Calculated properties

HSE06 on r²SCAN+rVV10 geometries run on tetragonal (P42/nmc) ZrO2 with Y on 6.25% of the cation sites, compensating vacancies on 1.56% of the O sites and uncompensated vacancies on 3.12% of the O sites, stress-free, one quasi-random Zr30Y2O61 cell (remark: not checked against measurements) finished: calculated band gap (counting any defect levels) = 1.97 eV
HSE06 on r²SCAN+rVV10 geometries run on polar orthorhombic ZrO2 (space group 29) with cation-site Mg at 3.12% and compensating O vacancies on 1.56% of the O sublattice, (111) film at +1% biaxial strain, one quasi-random Zr31MgO63 cell, uniform polarization reversal with the polar and spacer layers swapping roles finished: calculated band gap (at the transition state) = 5.39 eV
HSE06 on r²SCAN+rVV10 geometries run on polar orthorhombic ZrO2 (space group 29) with cation-site Y at 6.25% and compensating O vacancies on 1.56% of the O sublattice, (111) film at 0% biaxial strain, one quasi-random Zr30Y2O63 cell, uniform polarization reversal with oxygen crossing the cation planes, through Pbcm finished: calculated band gap (at the transition state) = 4.72 eV
HSE06 on r²SCAN+rVV10 geometries run on layered hexagonal (held flat) AlN with Ca on 12.5% of the cation sites and Si on 12.5% of the cation sites, stress-free, one quasi-random Al36Ca6Si6N48 cell (remark: this method missed its lab check) finished: calculated band gap (counting any defect levels) = 3.61 eV
DFT (LDA) run on wurtzite AlN containing 8.33 at.% lutetium relative to total cations, (0001) film at +1% biaxial strain, one quasi-random Al44Lu4N48 cell (remark: the same calculation in HSE06 missed its lab check) finished: calculated band gap (counting any defect levels) = 3.88 eV
DFT (PBEsol) run on Y-doped zinc-blende Ga0.75Sc0.25N (2.08% of cations replaced), stress-free, one quasi-random Ga35Sc12YN48 cell (remark: the same calculation in HSE06 missed its lab check) finished: calculated band gap (counting any defect levels) = 2.26 eV
r²SCAN+rVV10 run on the 180° domain wall on (010) in polar orthorhombic (Pca21) HfO2, with the tetragonal pattern reversed and the polar layers in register, which is locally Pbca, at -3% biaxial strain across the polar axis (remark: not checked against measurements) finished: calculated band gap (of a single domain, on the supercell's k-mesh) = 4.90 eV, calculated band gap (with the walls, on the supercell's k-mesh) = 4.86 eV, valence band edge relative to a single domain's = -0.02 eV, conduction band edge relative to a single domain's = -0.06 eV
HSE06 on r²SCAN+rVV10 geometries run on anatase-phase TiO2 doped with 3 Ti-site and 1 interstitial Ga per 12-formula-unit cell, lowest arrangement found, stress-free, space group P1 (remark: not checked against measurements) finished: calculated band gap = 3.98 eV